{"formula": "Ca₄GaTaO₈", "sg": "#65", "xc": "DFT (PBEsol)", "median energy of the optical transitions [eV]": 7.806}
{"formula": "Sr₄TaVN₂O₆", "sg": "#38", "xc": "r2SCAN meta-GGA", "median energy of the optical transitions [eV]": 5.858}